First-principles data

formula & symmetry & case & functional & remark & result \\
\hline
Ta3Ni2 & I4/mmm & - & r2SCAN+rVV10 & - & ΔEf -0.16 eV atom⁻¹ \\
TaWGe (10-10) surface & P-62m, hexagonal & 12.2 Å slab & PBEsol & - & D(E) averaged from about 0.2 eV below to about 0.2 eV above EF 0.548 states/eV per atom \\
Sc2LiAlGa & Pmc21, orthorhombic & - & r2SCAN+rVV10 & - & ΔEf -0.39 eV atom⁻¹ \\
CdZn3S2Se2 & P-4m2, tetragonal & tellurium on the sulfur site, substituted fraction x = 1/8 & HSE06 & - & substitution energy E_sub 0.83 eV \\
Rb2WF4Cl2 (010) surface & C2/m, monoclinic & 6.2 Å slab & PET-MAD-S 1.6 (machine-learned potential) & - & specific surface energy 0.36 J m-2 \\
AgCu2Al & P4mm, tetragonal & neutral copper vacancy (9-fold site), periodic cell with 32 atoms & HSE06 & - & D(E) averaged from about 0.4 eV below to about 0.4 eV above EF 0.223 states/eV per atom \\
Ba2Pd3Ga4Sn & C222, orthorhombic & neutral hydrogen at an interstitial site, vs. pure elements, 30 atoms/cell & HSE06 & doubtful: it includes the strain energy of another functional's geometry & defect formation enthalpy ΔHf -0.11 eV \\
W3GeSi5 (110) surface & I4mm, tetragonal & 9.1 Å slab & PET-MAD-S 1.6 (machine-learned potential) & - & specific surface energy 2.09 J m-2 \\
ZrNbSb (100) surface & Pnma, orthorhombic & 7.3 Å slab & HSEsol & doubtful: it includes the strain energy of another functional's geometry & specific surface energy 2.38 J m-2 \\
LaHCl2 & R3m, rhombohedral & neutral chlorine vacancy (site 2 of 2), periodic cell with 28 atoms & r2SCAN+D3(BJ) & - & net spin magnetization integrated over the cell 0.999 μB; maximum local spin moment 0.107 μB \\
Mg3Y2Sc & P4/mmm & (110) surface, 7.8 Å film & PBEsol & - & electron work function 3.68 eV \\
Pb2SnSSe2 (11-20) surface & P-3m1, trigonal & 6.3 Å slab & r²SCAN & - & average nearest-neighbor distance 2.815 Å; distance between the top and bottom atomic planes of the slab 4.072 Å; minimum nearest-neighbour distance 2.737 Å \\